lone Ru adatom at a step of Ag(100) whose edge runs along a close-packed row
functional: r2SCAN+rVV10
remark: this method missed its lab check on metal adatoms; the adatom is metastable, as it's lower once it enters or rearranges the surface
adsorption energy of the adatom attached to the step from the lower terrace, free-atom reference (negative = bound): -3.495 eV